- bare AlN(10-10), ordered monolayer of the phosphonic acid C12H24F3O3P (R-PO(OH)2 → RPO3H* + H*, R = 12,12,12-trifluorododecyl, H* on a surface anion): optB88-vdW on rev-vdW-DF2 geometries (remark: this kind of calculation missed its lab check; at one density or more, protons moved, so the layer isn't quite the equation's product; at one density or more, the molecules pull a cation off the surface, and may etch it) packing density with the lowest energy per molecule (out of 2.59, 3.24 and 4.32) 3.24 molecules/nm²
- α-cristobalite SiO2(101) with 4.9 F per nm², recoil ejection of Si from the surface, kick along the outward normal to the Si atom, which has 4 Si-O bonds to the surface and lies 2.44 Å below the highest atom, 1.63 nm² cell at 0 K: DFT (r2SCAN) mean length of its Si-O bonds to the surface (before the kick) 1.61 Å, Bader charge of the kicked Si (before the kick) 3.24 e, mean Bader charge of the O bonded to it (before the kick) -1.61 e
- cubic BAs, arsenic-on-boron antisite complexed with an arsenic-on-boron antisite, charge 0, atom: As with 2 B at 1.97 Å and 4 As at 2.39 to 2.79 Å, bonded to the defect's own As: HSE06 ΔSCF on r2SCAN geometries (remark: such values missed their lab check; one k-point can split like atoms by about 0.3 eV; less sure, as charge may have moved towards the hole) core-level As 3d binding-energy shift (relative to the perfect crystal) -1.56 eV
- reaction Ni(CH2CHCH2)(Cp)* → Ni(Cp)* + CH2CHCH2* on Ni-terminated δ-Ni2Si(100) (axes b < a < c) precovered with 2.9 N(CH3)2 per nm², simulation cell of 1.05 nm² in the surface plane: r2SCAN+rVV10//rev-vdW-DF2 (remark: the same calculation in rev-vdW-DF2 missed its lab check on clean surfaces' barriers; the layer rearranges into a higher form than its reference, and a lower one may exist; an adsorbate's ring lies on the surface, and has nearly left its metal; the surface itself rearranges) activation barrier from the adsorbed reactant 0.82 eV
- amorphous multicomponent oxide with In, Ga and Zn cations in a mole ratio of 1:2:1, Zn atom (bonded to 4 O; 3.47 Å from the defect) at interstitial H (charge +1; as a hydroxyl; nearest metals In at 2.6 Å, Zn at 2.7 Å, In at 2.8 Å, Zn at 2.9 Å and In at 3.0 Å): DFT (r2SCAN) (remark: not checked against measurements; a learned potential made the glass; without the cell's charged background, about 0.2 eV higher per unit of positive charge; with the core hole its sign may differ) initial-state Zn 1s binding-energy shift (relative to its element's mean in the defect-free film) -0.02 eV, initial-state Zn 1s binding-energy shift (relative to the same atom without the defect) 0.05 eV
- amorphous AlOF (a-AlOF), ligand transfer F* + GeCl4 → Cl* + GeFCl3, which hands Cl to a top Al atom (originally bonded to 4 F and 2 O), lateral cell area of 1.39 nm²: r2SCAN+rVV10 (remark: one site of one small amorphous model; the starting site has a lower form) Bader charge of the reacting Al atom at the transition state 2.62 e, Bader charge of the reacting F atom at the transition state -0.82 e, Bader charge of the reacting Ge atom at the transition state 2.06 e, Bader charge of the reacting Cl atom at the transition state -0.69 e
- pristine Ni(111), ordered monolayer of the carboxylic acid C11H5F17O2 (R-COOH → RCOO* + ½ H2, R = 1H,1H,2H,2H-perfluorodecyl), Γ = 3.21 molecules nm⁻², 1/cell: BEEF-vdW on rev-vdW-DF2 geometries (remark: not checked against measurements) reaction energy per molecule (from the uncoated surface and the gas, negative if favourable) -1.45 eV, work function of the uncoated surface 5.28 eV
- CHOH adsorbed on Mo(321) already carrying 10.8 F adatoms per square nanometre, simulation cell of 1.11 nm² in the surface plane: optB88-vdW//rev-vdW-DF2 (remark: the same calculation in rev-vdW-DF2 missed its lab check on clean surfaces) formation energy (against CH4(g), H2O(g) and H2(g)) 1.93 eV, change in adsorption energy from the clean surface (positive if weaker) 1.00 eV
- wurtzite-type GaN with beryllium substituted on 16.7% and germanium on 16.7% of the cation sites, cell and ions relaxed to zero stress, single Ga₃₂Be₈Ge₈N₄₈ SQS cell: r2SCAN+rVV10 (remark: the same calculation in HSE06 missed its lab check) calculated band gap (counting any defect levels) 2.1 eV
- ScAl in Pm-3m, Os migration by the vacancy mechanism, on Al's site, paired with a vacancy of Al: optB86b-vdW on r2SCAN geometries (remark: not checked against measurements; activation energies built on it missed their lab check) migration barrier (in all three dimensions) 2.88 eV, top of the highest hop in which the guest moves (above the lowest guest-vacancy pair) 2.88 eV
- amorphous Ru₃₇Ta₃₇N₂₆ with one Ru atom replaced by Hf, averaged over sites: RPBE on r2SCAN geometries (remark: not checked against measurements; a learned potential made the glass; some hops end in hardly any well; only 1 site gave a value; sites were chosen for an easy hop of the host's atom) barrier to hop into a neighbouring Ru vacancy 0.48 eV
- Pca2₁ HfO₂ with Sr on 3.12% and W on 3.12% of the cation sites, zero pressure, single Hf₃₀SrWO₆₄ SQS realization, uniform (no nucleation or domain walls) switching via Pbcm with through-plane O displacement past the cations: DFT (LDA) (remark: the same calculation in r2SCAN+rVV10 missed its lab check; real films switch at far lower fields) intrinsic coercive field from the path's steepest slope (forward) 18.7 MV/cm, intrinsic coercive field from the path's steepest slope (backward) 21.7 MV/cm
- alpha-quartz GeO₂ in P3₁21, germanium-site yttrium, net spin moment: 2 μB for charge +1, 1 μB for charge 0: hybrid DFT (HSE06) (remark: it has rearranged away from the named sites; the same atoms are lower as another defect; the spin is unsure) transition level above valence band (+1/0) 1.14 eV, transition level below conduction band (+1/0) 4.44 eV
- TiSi₂ in Cmcm, vacancy-mediated migration of zirconium, replacing titanium, paired with a titanium vacancy, with a < c < b: DFT (r2SCAN) (remark: not checked against measurements; an upper bound; activation energies built on it missed their lab check) migration barrier (along [001]) 5.55 eV, upper bound on the migration barrier (within the (010) plane) 6.23 eV, upper bound on the migration barrier (in all three dimensions) 7.22 eV, top of the highest hop in which the guest moves (above the lowest guest-vacancy pair) 4.31 eV
- interstitial Cl atom in the vicinity of the a-HfO₂/a-InGaZn₄O₇ interface, 3.2 Å into the amorphous InGaZn4O7 from interface 2, bonded to 3 Hf + 1 In + 1 Zn at charge +3, bonded to 2 Zn at charge -1: hybrid DFT (HSE06) (remark: one site in one model; the glass itself may hold the carrier; not converged with the cell's size; this method missed its lab check) transition level above valence band of amorphous InGaZn4O7 (+1/-1) 1.48 eV, transition level below conduction band of amorphous InGaZn4O7 (+1/-1) 0.99 eV, transition level above valence band of amorphous HfO2 (+1/-1) 1.51 eV, transition level below conduction band of amorphous HfO2 (+1/-1) 4.04 eV
- the reaction Rh(acac)(cod)* → Rh(cyclo[CH2CH2CHCHCH2CHCHCH])(acac)* + H* on Rh(211) precovered with 11.2 H per nm², 1.78 nm² cell, acac: acetylacetonate, cod: 1,5-cyclooctadiene: optB88-vdW//rev-vdW-DF2 (remark: the same calculation in rev-vdW-DF2 missed its lab check on clean surfaces' barriers; any barrier to entering the layer is left out) energy of the transition state relative to the gas-phase reactant -1.09 eV
- the aqueous cleavage of the Ga-O bond of Ga(OH)2(H2O)-OSi(OH)3 (a cluster model of a silicate of Ga) by HF, 3 further explicit waters, etchant at 1 mol/L, a path on which the metal first binds the new group: LC-ωPBE-D3(BJ)/SMD//B3LYP-D4 (remark: this method missed its lab check; includes the metal's uptake of water; the metal may hold too few waters; forms with a further bridge, which can be much lower, were left out) Gibbs energy of the product complex relative to the separated reactants (25 °C) -14.0 kJ/mol
- bixbyite Y₂O₃, yttrium-site cobalt, 6-fold O-coordinated Y site, mean distance 2.28 Å, total magnetic moment 6 μB for q = +2 and 5 μB for q = +1, metastable configuration for q = +1: HISS (remark: the same atoms are lower as another defect; the spin is unsure; a lower electronic state was found; such values missed their lab check) relaxation energy (charge +2, from the geometry of charge +1) 1.29 eV, Huang Rhys factor (charge +2, from the geometry of charge +1) 34, effective phonon energy (charge +2, along the +2/+1 configuration coordinate) 33 meV, relaxation energy (charge +1, from the geometry of charge +2) 1.38 eV, Huang Rhys factor (charge +1, from the geometry of charge +2) 34, effective phonon energy (charge +1, along the +2/+1 configuration coordinate) 36 meV
- surface reaction AlI₃* → AlI₂* + I* over NiAl(110) (Al/Ni termination) at an iPr-dad coverage of 1.2 per nm², 1.64 nm² cell, iPr-dad: 1,4-diisopropyl-1,4-diazabutadiene: harmonic transition-state theory on r2SCAN+rVV10//rev-vdW-DF2 (remark: the same calculation in rev-vdW-DF2 missed its lab check on clean surfaces' barriers; an adsorbed state may be short-lived; an earlier saddle may be higher; may be too fast, as any rise to the separated fragments isn't counted) log10 of the forward rate constant in s⁻¹ (200 °C) 12.0, log10 of the forward rate constant in s⁻¹ (300 °C) 12.0, log10 of the forward rate constant in s⁻¹ (400 °C) 12.1
- amorphous multicomponent oxide with In, Ga and Zn cations in a mole ratio of 2:1:3, Zn atom (bonded to 4 O; 2.57 Å from the defect) at an O vacancy (charge +2; the missing O was bonded to 2 In and 1 Zn; nearest metals Zn at 2.4 Å, Zn at 2.6 Å, In at 2.7 Å, In at 3.0 Å and In at 3.1 Å): LAK on r2SCAN geometries (remark: such values missed their lab check; a learned potential made the glass) quadrupole coupling C_Q of ⁶⁷Zn 17.5 MHz
- alpha-Al₂O₃, oxygen-site chlorine complexed with aluminum-site gallium, charge 0, spin 1/2, about C1 symmetry, nucleus: O with 3 Al at 1.83 to 1.93 Å and 1 Ga at 1.98 Å, 1.98 Å from the atom with the most spin: PBEsol on HSE06 geometries (remark: this charge is never the stable one; the sign means little, as η is near 1) quadrupole coupling eQVzz/h of ¹⁷O 1.60 MHz
- Ga-Zn-O in the amorphous phase (Ga:Zn at. ratio 2:1), Ga atom (bonded to 4 O; 3.06 Å from the defect) at an O vacancy holding one H (charge +1; as H on metal; the missing O was bonded to 2 Ga and 1 Zn; nearest metals Ga at 1.6 Å, Zn at 2.4 Å, Ga at 2.4 Å, Ga at 3.1 Å and Ga at 3.1 Å): HSE06 on r2SCAN geometries (remark: such values missed their lab check; a learned potential made the glass) quadrupole coupling C_Q of ⁷¹Ga 10.1 MHz
- ZrSiO₄ in I4₁/amd, zirconium-site yttrium complexed with an oxygen-site vacancy, charge -1, atom: Y with 7 O at 2.23 to 2.39 Å, part of the defect: HSE06 ΔSCF on r2SCAN geometries (remark: such values missed their lab check, which had only other elements) core-level Y 3d binding-energy shift (relative to Y on Zr's site at charge -1) 0.12 eV
- Rh(hfac)(CO)₂ + AlCl₃ → RhCl(CO)₂ + Al(hfac)Cl₂ (gas phase), hfac: hexafluoroacetylacetonate: ωB97M-V//ωB97X-D3(BJ) (remark: not checked against measurements) transition-state enthalpy at 298 K (relative to the separated reactants, singlet path, step 2 of 2) -91.0 kJ/mol
- 4H-SiC in P6₃mc, carbon-site vacancy complexed with the hydrogen interstitial, C site with quasi-cubic stacking, spin magnetic moments of 1 μB in the +2 charge state and 0 μB in the +1 charge state, with the +2 state in a metastable atomic configuration: DD-r2SCAN (remark: one charge is never the lowest (negative U); such values missed their lab check) relaxation energy (charge +2, from the geometry of charge +1) 0.86 eV, Huang Rhys factor (charge +2, from the geometry of charge +1) 19, effective phonon energy (charge +2, along the +2/+1 configuration coordinate) 41 meV, relaxation energy (charge +1, from the geometry of charge +2) 0.84 eV, Huang Rhys factor (charge +1, from the geometry of charge +2) 18, effective phonon energy (charge +1, along the +2/+1 configuration coordinate) 44 meV
- transition state for cleaving the Mo-O bond of the MoO₂(OH)-OMoO₂OH cluster model of MoO₃ with water in aqueous solution, 1 further explicit water, in pure water, hydrolysis; at this point: Mo-O breaks and 2 H transfers: ωB97M-V/SMD//B3LYP-D4 Mo-O Wiberg bond order (bond to the leaving group) 0.13, intrinsic atomic orbital charge on the central Mo 1.94 e, intrinsic atomic orbital charge on the leaving O -0.74 e
- α-GaN, gallium-site aluminum complexed with gallium-site iron, net spin moment: 5 μB for charge 0, 4 μB for charge -1: hybrid DFT (HSE06) (remark: such values missed their lab check) emission width at 0 K (hole capture at charge -1) 0.47 eV
- surface reaction SiH₃Cl(ads) → SiH₂Cl(ads) + H(ads) on Ni/Si-terminated NiSi(111) initially covered with 6.9 Cl adatoms per nm², simulation cell of 1.16 nm² in the surface plane: harmonic transition-state theory on optB88-vdW//rev-vdW-DF2 (remark: the same calculation in rev-vdW-DF2 missed its lab check on clean surfaces' barriers) log10 of the forward rate constant in s⁻¹ (200 °C) 3.9, log10 of the forward rate constant in s⁻¹ (300 °C) 5.2, log10 of the forward rate constant in s⁻¹ (400 °C) 6.1
- pristine β-Si₃N₄(0001), Ti atom (bonded to 4 O, and to N of the surface) of intact adsorbed Ti(OiPr)4, at a coverage of 0.67/nm²: r2SCAN ΔSCF on r2SCAN+rVV10 geometries (remark: not checked against measurements; the surface is metastable, as it has a lower form; less sure for a transition metal in a compound) initial-state part of the Ti 2p3/2 shift (relative to Ti bonded to 4 O in gaseous Ti(OiPr)4) 2.46 eV
- InAl₃As₄ in P4̄3m, indium-site platinum, ordered alloy, elemental reference states for all atomic chemical potentials: rev-vdW-DF2 with HSE06 band edges (remark: not checked against measurements) formation energy with Fermi level in mid gap 1.84 eV, most stable charge with Fermi level in mid gap 0.00 e
- bare Ru(0001), band of the wag of CH2 bonded to C and three Ru (one mode per cell) at the reacting site after the step ZnEt2 → ZnEt* + Et*, 1.0 nm² cell: rev-vdW-DF2 (remark: such values missed their lab check in r2SCAN+rVV10; the product may have lower forms) harmonic wavenumber 1355 cm-1
- VC in Fm-3m, in tension along [111], other stresses relaxed: DFT (PBEsol) true tensile stress (at 1% tensile strain) 4.87 GPa, true tensile stress (at 2.5% tensile strain) 12.1 GPa, true tensile stress (at 5% tensile strain) 23.7 GPa, true tensile stress (at 7.5% tensile strain) 34.4 GPa